Computed values

Rb<sub>2</sub>Hg<sub>3</sub>Te<sub>4</sub> (No. 72) by r2SCAN+rVV10 => net moment 0.00 μB per atom
CeCoAl (C2/m) by r2SCAN => energy of formation -0.47 eV per atom
ordered Cs<sub>0.5</sub>K<sub>1.5</sub>O (No. 164) by HSE06 => net moment 0.00 μB per atom
ErRh₃B₂ (P6/mmm, no. 191) by PBE => energy of formation -0.72 eV per atom
Li<sub>8</sub>Sn (No. 148) by r2SCAN => volume 18.7 Å³ per atom
KZnP (No. 194) by r2SCAN => theoretical band gap 1.35 eV
Pr<sub>2</sub>Fe<sub>3</sub>B<sub>12</sub> (No. 25) by PBE => density 5.83 g/cm³, energy above competing phases 175 meV/atom, states at Fermi level 0.40 per eV per atom
Al2SnO5 (C2/c) by r2SCAN => net moment 0.00 μB per atom
RaBa2Mn2O8 (R-3m) by PBEsol => net moment 0.00 μB per atom
VOCl (Pmmn) by PBE => density 3.02 g/cm³, energy above competing phases 29 meV/atom, cohesive energy 5.12 eV/atom [measured: density = 3.44 g/cm³ (FeOCl type, 298 K, pycnometer)]
LiSrGaP<sub>2</sub> (No. 14) by PBE => volume 21.4 Å³ per atom
NaNb<sub>3</sub>O<sub>6</sub> (No. 71) by PBEsol => mean linear thermal expansion at 300 K in the full quasi-harmonic approximation by PBEsol 7.6 10⁻⁶/K, share of the other modes' expansion at 300 K that stiffening modes cancel, by PBEsol 0.0 %